Crystal & Case & Theory & Remark & Result \\
\hline
InGaZnO4 (amorphous, low density, 5.53 g/cm³) & O atom (bonded to 1 In, 1 Ga and 2 Zn; to 1 In, 1 Ga and 1 Zn without the defect; 3.50 Å from the defect) at interstitial H (charge +1; as a hydroxyl; nearest metals Zn at 2.5 Å, In at 2.6 Å, Zn at 2.6 Å, Ga at 2.7 Å and Zn at 2.9 Å) & r2SCAN meta-GGA & such values missed their lab check; a learned potential made the glass; the structure isn't a minimum in HSE06; includes a lasting rearrangement of the glass & nuclear quadrupole coupling constant C_Q of ¹⁷O -3.13 MHz; asymmetry parameter η of the electric field gradient tensor 0.89 \\
amorphous In-Ga-Zn oxide (In:Ga:Zn = 4:1:1) & O atom (bonded to 3 In and 1 Zn; 3.97 Å from the defect) at interstitial H (charge -1; as a hydroxyl; nearest metals Zn at 2.3 Å, In at 2.5 Å, In at 2.6 Å, In at 2.6 Å and In at 2.8 Å) & LAK on r2SCAN geometries & such values missed their lab check; a learned potential made the glass; it may ionize in a larger cell; metals trap two of the electrons, and in HSE06 such forms are almost never as stable as charge +1 & nuclear quadrupole coupling constant C_Q of ¹⁷O 3.93 MHz \\
amorphous indium-gallium oxide (1:2 In:Ga) & O atom (bonded to 1 In and 2 Ga; 2.62 Å from the defect) at an O vacancy (charge 0; the missing O was bonded to 1 In and 2 Ga; nearest metals Ga at 1.6 Å, Ga at 1.7 Å, In at 2.2 Å, In at 3.3 Å and Ga at 3.5 Å) & HSE06 on r2SCAN geometries & such values missed their lab check; a learned potential made the glass & nuclear quadrupole coupling constant C_Q of ¹⁷O 6.29 MHz \\
amorphous indium-zinc oxide (1:2 In:Zn) & O atom (bonded to 1 In and 3 Zn at 1.99 to 2.20 Å) (the higher in coupling of 2 such), defect-free, quenched sample 1 & LAK on r2SCAN geometries & such values missed their lab check; a learned potential made the glass; the sign means little, as η is near 1 & nuclear quadrupole coupling constant C_Q of ¹⁷O -2.47 MHz \\
amorphous mixed oxide of indium, gallium and zinc in the atomic proportions 5:1:6 & O atom (bonded to 1 In and 3 Zn; 2.82 Å from the defect) at interstitial H (charge -1; as a hydroxyl; nearest metals Zn at 2.1 Å, In at 2.4 Å, Zn at 2.5 Å, Zn at 2.6 Å and Zn at 2.9 Å) & r2SCAN meta-GGA & such values missed their lab check; a learned potential made the glass; the structure isn't a minimum in HSE06; it may ionize in a larger cell; metals trap two of the electrons, and in HSE06 such forms are almost never as stable as charge +1; includes a lasting rearrangement of the glass & nuclear quadrupole coupling constant C_Q of ¹⁷O 2.65 MHz; asymmetry parameter η of the electric field gradient tensor 0.43 \\
amorphous mixed oxide of indium, gallium and zinc in the atomic proportions 10:1:1 & O atom (bonded to 3 In at 2.00 to 2.15 Å), defect-free, quenched sample 1 & HSE06 on r2SCAN geometries & such values missed their lab check; a learned potential made the glass & nuclear quadrupole coupling constant C_Q of ¹⁷O 5.29 MHz \\
amorphous mixed oxide of indium, gallium and zinc in the atomic proportions 2:2:1 & O atom (bonded to 1 In and 2 Ga; 3.78 Å from the defect) at interstitial H (charge -1; as H on metal; nearest metals In at 2.0 Å, Ga at 2.1 Å, In at 2.2 Å, Ga at 2.6 Å and Ga at 3.0 Å) & r2SCAN meta-GGA & such values missed their lab check; a learned potential made the glass; usually not the lowest form at this charge & nuclear quadrupole coupling constant C_Q of ¹⁷O 4.56 MHz; asymmetry parameter η of the electric field gradient tensor 0.69 \\
amorphous mixed oxide of indium, gallium and zinc in the atomic proportions 2:1:1 & O atom (bonded to 1 In, 1 Ga and 2 Zn; 3.24 Å from the defect) at an O vacancy (charge +2; the missing O was bonded to 1 In and 2 Ga; nearest metals In at 2.0 Å, Ga at 2.6 Å, Ga at 2.7 Å, Zn at 3.1 Å and Zn at 3.3 Å) & r2SCAN meta-GGA & such values missed their lab check; a learned potential made the glass & nuclear quadrupole coupling constant C_Q of ¹⁷O 2.62 MHz; asymmetry parameter η of the electric field gradient tensor 0.38 \\
amorphous In-Ga-Zn oxide (In:Ga:Zn = 3:1:2) & O atom (bonded to 1 In and 2 Ga; to 1 In and 3 Ga without the defect; 2.12 Å from the defect) at an O vacancy (charge 0; the missing O was bonded to 2 In and 1 Ga; nearest metals In at 1.7 Å, In at 2.3 Å, Ga at 2.4 Å, Ga at 3.1 Å and Zn at 3.5 Å) & HSE06 on r2SCAN geometries & such values missed their lab check; a learned potential made the glass; it may ionize in a larger cell & nuclear quadrupole coupling constant C_Q of ¹⁷O 3.77 MHz \\
amorphous mixed oxide of indium, gallium and zinc in the atomic proportions 1:1:2 & O atom (bonded to 1 In, 1 Ga and 2 Zn; 3.96 Å from the defect) at an O vacancy (charge +2; the missing O was bonded to 1 In, 1 Ga and 2 Zn; nearest metals Zn at 1.7 Å, In at 2.3 Å, Ga at 2.5 Å, Zn at 3.1 Å and Zn at 3.3 Å) & HSE06 on r2SCAN geometries & such values missed their lab check; a learned potential made the glass; includes a lasting rearrangement of the glass & nuclear quadrupole coupling constant C_Q of ¹⁷O 2.77 MHz \\
amorphous mixed oxide of indium, gallium and zinc in the atomic proportions 1:2:1 & O atom (bonded to 2 In, 1 Ga and 1 Zn at 1.89 to 2.64 Å), defect-free, quenched sample 4 & r2SCAN meta-GGA & such values missed their lab check; a learned potential made the glass & nuclear quadrupole coupling constant C_Q of ¹⁷O 5.05 MHz; asymmetry parameter η of the electric field gradient tensor 0.29 \\
amorphous In-Ga-Zn oxide (In:Ga:Zn = 5:1:3) & O atom (bonded to 3 In; 3.38 Å from the defect) at an O vacancy (charge 0; the missing O was bonded to 2 In, 1 Ga and 1 Zn; nearest metals In at 1.6 Å, In at 2.0 Å, Zn at 2.5 Å, Ga at 2.8 Å and Zn at 3.6 Å) & LAK on r2SCAN geometries & such values missed their lab check; a learned potential made the glass & nuclear quadrupole coupling constant C_Q of ¹⁷O 5.49 MHz \\
amorphous mixed oxide of indium, gallium and zinc in the atomic proportions 3:2:1 & O atom (bonded to 1 In, 1 Ga and 1 Zn; 3.27 Å from the defect) at interstitial H (charge -1; as a hydroxyl; nearest metals Zn at 2.5 Å, Ga at 2.5 Å, In at 2.7 Å, In at 2.8 Å and Ga at 3.0 Å) & r2SCAN meta-GGA & such values missed their lab check; a learned potential made the glass; metals trap two of the electrons, and in HSE06 such forms are almost never as stable as charge +1 & nuclear quadrupole coupling constant C_Q of ¹⁷O 4.45 MHz; asymmetry parameter η of the electric field gradient tensor 0.37 \\
amorphous mixed oxide of indium, gallium and zinc in the atomic proportions 1:3:2 & O atom (bonded to 2 Ga and 2 Zn at 1.91 to 2.17 Å), defect-free, quenched sample 3 & r2SCAN with semicore states & such values missed their lab check; a learned potential made the glass; the sign means little, as η is near 1 & nuclear quadrupole coupling constant C_Q of ¹⁷O 2.98 MHz \\
amorphous indium-zinc oxide (1:1 In:Zn) & O atom (bonded to 4 In at 2.15 to 2.45 Å), defect-free, quenched sample 2 & LAK on r2SCAN geometries & such values missed their lab check; a learned potential made the glass & nuclear quadrupole coupling constant C_Q of ¹⁷O 1.60 MHz \\
amorphous In-Ga-Zn oxide (In:Ga:Zn = 1:3:6) & O atom (bonded to 2 In and 2 Zn at 2.01 to 2.23 Å), defect-free, quenched sample 1 & r2SCAN with semicore states & such values missed their lab check; a learned potential made the glass & nuclear quadrupole coupling constant C_Q of ¹⁷O 3.21 MHz \\
amorphous mixed oxide of indium, gallium and zinc in the atomic proportions 1:1:4 & O atom (bonded to 1 In and 3 Zn; 3.82 Å from the defect) at interstitial H (charge +1; as a hydroxyl; nearest metals Zn at 2.3 Å, Zn at 2.5 Å, Zn at 2.5 Å, In at 2.6 Å and Ga at 2.7 Å) & HSE06 on r2SCAN geometries & such values missed their lab check; a learned potential made the glass & nuclear quadrupole coupling constant C_Q of ¹⁷O 2.73 MHz \\
amorphous indium-zinc oxide (1:3 In:Zn) & O atom (bonded to 1 In and 3 Zn; 2.50 Å from the defect) at interstitial H (charge -1; as H on metal; nearest metals Zn at 1.6 Å, Zn at 1.7 Å, Zn at 2.6 Å, Zn at 2.6 Å and Zn at 2.8 Å) & HSE06 on r2SCAN geometries & such values missed their lab check; a learned potential made the glass; usually not the lowest form at this charge; includes a lasting rearrangement of the glass & nuclear quadrupole coupling constant C_Q of ¹⁷O -2.74 MHz \\
amorphous indium-gallium oxide (3:1 In:Ga) & O atom (bonded to 2 In and 1 Ga; 2.48 Å from the defect) at interstitial H (charge -1; as H on metal; nearest metals Ga at 1.7 Å, In at 1.7 Å, Ga at 2.6 Å, In at 2.9 Å and In at 3.4 Å) & LAK on r2SCAN geometries & such values missed their lab check; a learned potential made the glass; usually not the lowest form at this charge; includes a lasting rearrangement of the glass & nuclear quadrupole coupling constant C_Q of ¹⁷O 5.50 MHz \\
amorphous mixed oxide of indium, gallium and zinc in the atomic proportions 4:2:3 & O atom (bonded to 3 In at 2.08 to 2.15 Å), defect-free, quenched sample 1 & r2SCAN with semicore states & such values missed their lab check; a learned potential made the glass & nuclear quadrupole coupling constant C_Q of ¹⁷O 6.18 MHz \\
amorphous Ga2O3 & O atom (bonded to 4 Ga; 3.62 Å from the defect) at interstitial H (charge -1; as H on metal; nearest metals Ga at 1.6 Å, Ga at 2.8 Å, Ga at 2.9 Å, Ga at 3.0 Å and Ga at 3.2 Å) & r2SCAN meta-GGA & such values missed their lab check; a learned potential made the glass; usually not the lowest form at this charge & nuclear quadrupole coupling constant C_Q of ¹⁷O -2.48 MHz; asymmetry parameter η of the electric field gradient tensor 0.76 \\
amorphous mixed oxide of indium, gallium and zinc in the atomic proportions 2:1:2 & O atom (bonded to 2 In and 2 Zn; 3.14 Å from the defect) at interstitial H (charge -1; as a hydroxyl; nearest metals Zn at 2.5 Å, In at 2.7 Å, Ga at 2.7 Å, Ga at 2.9 Å and Ga at 3.0 Å) & HSE06 on r2SCAN geometries & such values missed their lab check; a learned potential made the glass; it may ionize in a larger cell; metals trap two of the electrons, and in HSE06 such forms are almost never as stable as charge +1; includes a lasting rearrangement of the glass & nuclear quadrupole coupling constant C_Q of ¹⁷O 2.55 MHz \\